Q: What does GAM give for the B(P) defect (site 2 of 2) in As2P3Ta5 (P-6m2) (1 out of 9) (remark: doubtful: it includes the strain energy of another functional's geometry)?
A: The energy of substitution is 2.0 eV.

Task: estimate the r2SCAN meta-GGA result for MoO3 (molybdenum oxide) (P4/nmm) (remark: doubtful: two programs disagree under PBEsol).
Answer: elastic tensor component C33 95.70 GPa, ν (Hill average) 0.227 and aggregate compressional wave velocity VP 7.137 km/s

Q: What does r2SCAN meta-GGA give for Ru substituting for Co (next to 6 Co, 2 Pd and 4 Pt) in Co5Pt2Pd (I4/mmm) (1 in 20) (remark: doubtful: the cells may differ in a second way, such as a distortion that only some of them made, so their differences needn't come from the stated change)?
A: The total spin magnetic moment of the cell is 44.17 μB.

Q: What does GGA-PBEsol give for Ag5In2Sn2 intermetallic (P-1)?
A: The formation enthalpy is 0.0 eV atom⁻¹.

Task: estimate the GGA-PBEsol result for Pt substituting for Al in double perovskite Sr2AlTaO6 (Fm-3m) (1 in 4).
Answer: energy of substitution 8.4 eV

Q: What does GGA-PBEsol give for a neutral Fe-on-Al antisite (14-fold site) in Fe5Al4Si (P4/mmm) (40-atom cell, from the pure elements) (remark: doubtful)?
A: The formation energy is 0.7 eV.

Q: What does GGA-PBEsol give for RhPd2Cu5 intermetallic (I4/mmm)?
A: The lowest Γ-point phonon frequency excluding acoustic modes (imaginary reported as negative) is 115.9 cm^-1.

Q: What does HSE06 hybrid DFT give for the (010) surface of V3Cu (Cmmm) (7.8 Å film)?
A: The work function Φ is 4.4 eV.

Task: estimate the GGA-PBEsol result for Cs2MgI4 (cesium magnesium iodide) (I4/mmm).
Answer: elastic tensor component C13 7.67 GPa, elastic tensor component C33 26.09 GPa, elastic tensor component C44 2.38 GPa and ν (Hill average) 0.326

Task: estimate the r2SCAN meta-GGA result for the Cd(Zn)^{0} defect (site 3 of 3) in CdZn3SnO6 (cadmium zinc tin oxide) (R3m) (33-atom supercell).
Answer: computed highest occupied to lowest unoccupied eigenvalue gap 0.000 eV

Task: estimate the TASK result for the (100) face of ZrSnO4 (zirconium tin oxide) (I-4m2) (9.9 Å slab).
Answer: EA 2.8 eV

Q: What does WC give for a neutral Ca vacancy (9-fold site) in Ca8Bi5S (I-4) (28-atom cell)?
A: The average DOS within approximately ±0.4 eV of the Fermi level is 0.125 states/eV per atom.

Task: estimate the GGA-PBEsol result for CrSn4Se8 (chromium tin selenide) (R-3m).
Answer: unit cell dimension a 7.741 Å and c-axis lattice parameter 18.49 Å

Task: estimate the HSE06 hybrid DFT result for the (110) face of Ir4Rh5Ni intermetallic (P4/mmm) (3.8 Å slab).
Answer: computed bandgap 0.0 eV

Q: What does HSE06 hybrid DFT give for the Br(I) defect (next to 2 In, 1 Na and 3 Rb) in Rb2NaInI4 (rubidium sodium indium iodide) (P2/m) (1 out of 16)?
A: The unit cell dimension a is 8.692 Å, the b lattice parameter is 4.995 Å, the c-axis lattice parameter is 8.739 Å, the mean dopant–neighbour distance over the 6 closest atoms is 3.422 Å and the relative variation of the volume per atom is -1.060 %.

Task: estimate the HSE06 hybrid DFT result for the (110) surface of MgLaAgIn (F-43m) (5.1 Å film).
Answer: work function Φ 3.3 eV